Calculated properties

formula  case  theory  remark  thermodynamically stable charge state with E_F at the 4H-SiC valence band maximum [e]  equilibrium defect charge with E_F aligned to the bottom of the conduction band of 4H-SiC [e]
Si vacancy near the interface of nitrided SiO2 on 4H-SiC(11-20)  2.2 Å into the 4H-SiC from interface 1  TASK  one site in one model; shallow levels aren't counted; a nearby site is lower; a lower state of another sort isn't counted; the defect moves or rebonds away from this site; includes a wider rearrangement of the stack; a broken-symmetry spin state  2  -3